DFT results

| Crystal | Space group | Case | Theory | Remark | Result |
|---|---|---|---|---|---|
| Ga5AlN6 (gallium aluminum nitride) | P31m | - | HSE06@PBE | - | calculated lowest direct band-gap energy E_dir 3.602 eV |
| As2SSe2 | - | P substitutional on S (1-fold site) in a sheet, with 25% phosphorus | DFT (PBE) | doubtful | work function Φ 4.9 eV |
| Ta2WMo2 | Fmmm | (010) surface, 9.1 Å film | DFT (PBEsol) | - | work function Φ 4.7 eV |
| Nb-W compound Nb2W3 | Fmmm | neutral W monovacancy (14-fold site), supercell of 35 atoms | r2SCAN meta-GGA | - | density of electronic states g(E) within roughly 0.4 eV on either side of the Fermi level 0.620 states/eV per atom |
| cubic Ca2Si | - | (111) slab, d_slab = 16.6 Å | PET-OMAD-S (machine-learned potential) | - | specific surface energy 0.5 J/m2 |
| ScMgSe2I | I-4m2 | (100) slab, d_slab = 6.4 Å | rev-vdW-DF2 | - | ionisation energy 5.1 eV |
| ordered Hf0.5Zr0.25Ti0.25O2 | Pm | - | DFT (PBEsol) | - | formation energy per atom -3.4 eV/atom |
| ordered Mg0.5Zn0.5Te | P3m1 | - | PET-OMat-S (machine-learned potential) | - | mean atomic volume 32 Å^3/atom |